Simulation summary

## Cu (copper) (Fm-3m), Rh solute substituting for Cu at the 60° dislocation with Burgers vector 1/2⟨110⟩, Burgers vector b = 1/2⟨110⟩, ξ = ⟨110⟩, glide on (111), linear defect density of 1 per 7.6 Å
DFT (PBEsol) results
remark: the same calculation in r2SCAN missed its lab check
dislocation binding energy E_b (E_b > 0 means attraction): 0.09 eV

## hydroxyl-covered anatase TiO2(001) with a terminal OH density of 4.7 × 10¹⁴ cm⁻², C atom (in C5H16NSi, which has no bond to the surface; bonded to 3 H and Si; C-Si 1.85 Å; one of 2 alike) of reacted SiMe3(NMe2) (turned into C5H16NSi (with H from the slab, with no bond to the surface)), at a coverage of 0.78/nm²
HSE06 ΔSCF on r2SCAN+rVV10 geometries results
remark: its lab check passed, but had no case like this; the real surface's full reconstruction is left out; other products may be lower
C 1s core ionization energy (relative to the vacuum level of the surface with no adsorbate, calibrated using one experimental peak): 290.38 eV